crystal  symmetry  method  result  lab value
Ga5As3Te3  Cm  r²SCAN  bulk modulus B 49 GPa  -
ScZr3N  Pm-3m, no. 221  r²SCAN  G-modulus 64 GPa; modulus of elasticity in tension 165 GPa  -
Heusler Pd2TiIn(331)  -  r²SCAN  surface energy 1.5 J m-2  -
Nd3TlC  Pm-3m, no. 221  r²SCAN  heat of formation -0.4 eV/atom  -
orthorhombic MgGeN2  -  r2SCAN+rVV10  mass per unit volume 4.44 g/cm3; formation energy with respect to competing phases -258 meV per atom; cohesive energy of the solid 4.66 eV/atom  density = 4.41 g/cm³ (X-ray density, X-ray powder diffraction)
Ni4SnGe3  Imm2  r²SCAN  √⟨v_F²⟩ 6.14 10⁵ m/s; plasma energy along the a direction 7.03 eV; Drude plasma frequency for E ∥ b 4.33 eV; ħω_p,c 4.88 eV  -
Tl2CdSiTe4  I-42m, no. 121  HSE06, with r2SCAN's spin-orbit correction  calculated photodiode band gap 0.83 eV  -
WMn2B4  Immm, no. 71  r²SCAN  mass per unit volume 9.37 g/cm3; formation energy with respect to competing phases 37 meV per atom; cohesive energy of the solid 5.99 eV/atom; density of states at the Fermi level 0.30 per eV per atom  -
CsCl-type ThBi(211)  -  r²SCAN  surface energy 0.7 J m-2  -
LiSm2FeO6  P21/c, no. 14  r²SCAN  mean free path above which phonons carry half of the heat at 300 K (Boltzmann transport, r²SCAN) 47.0 nm; fractional four-phonon contribution to the inverse lifetime of heat-carrying phonons at 300 K from Boltzmann transport theory at the r2SCAN level 4.5 %  -
CaErTe2  R-3m, no. 166  linear response in r2SCAN  λ 0.35  -
Cu2ZnSiSe2S2(011)  P1, no. 1  r²SCAN  surface energy 0.5 J m-2  -